DFT results

monoclinic HgPtCl₆ [C2/m], uniaxial [001] strain of +3% by HSE06+D3 -> longest distance from Hg to its first shell of neighbours 2.990 Å, mean transverse strain -0.873 %
orthorhombic Mg₂Cd₂HgTe₅ [Imm2] by r2SCAN -> longest distance from Hg to its first shell of neighbours 2.853 Å
monoclinic CdZn₃Hg₂S₅Se [Cm], biaxially strained by +2.4% in the (001) plane by HSE06 -> longest distance from Hg to its first shell of neighbours 2.644 Å, strain normal to the (001) plane -1.841 %
MgHgTe2 [Pmn21], at 3 GPa by HSE06 -> longest distance from Hg to its first shell of neighbours 2.791 Å, change in volume -6.481 %
orthorhombic ordered Hg₀.₂₅Mg₀.₇₅Te [Amm2] by r2SCAN -> longest distance from Hg to its first shell of neighbours 2.853 Å
orthorhombic Ag₂HgSnS₂Se₂ [Fmm2], biaxially strained by +2.4% in the (001) plane by r2SCAN -> longest distance from Hg to its first shell of neighbours 2.690 Å, strain normal to the (001) plane -3.577 %
MgHgBeS3 [Imm2], -3% biaxial strain in the (001) plane by HSE06 -> longest distance from Hg to its first shell of neighbours 2.527 Å, strain normal to the (001) plane 3.230 %
orthorhombic Cd₂HgZnSe₃S [Pmm2] by HSE06 -> longest distance from Hg to its first shell of neighbours 2.659 Å
orthorhombic MgHg₂Te₃ [Imm2], at 2 gigapascals by HSE06 -> longest distance from Hg to its first shell of neighbours 2.806 Å, change in volume -4.489 %
monoclinic CdHgZn₂S₄ [Cm], at 6 gigapascals by HSE06 -> longest distance from Hg to its first shell of neighbours 2.494 Å, change in volume -7.442 %
Cd2HgS2Te [Imm2] by HSE06 -> longest distance from Hg to its first shell of neighbours 2.793 Å
triclinic HgGaBr₄ [P-1], at 6 gigapascals by r2SCAN+D3(BJ) -> longest distance from Hg to its first shell of neighbours 2.620 Å, change in volume -19.66 %
orthorhombic MgHg₄SeTe₄ [Imm2], at 1 gigapascals by r2SCAN -> longest distance from Hg to its first shell of neighbours 2.823 Å, change in volume -2.286 %
orthorhombic Cd₂Hg₃S₃Se₂ [Imm2], biaxially strained by +1.2% in the (001) plane by r2SCAN -> longest distance from Hg to its first shell of neighbours 2.667 Å, strain normal to the (001) plane -1.863 %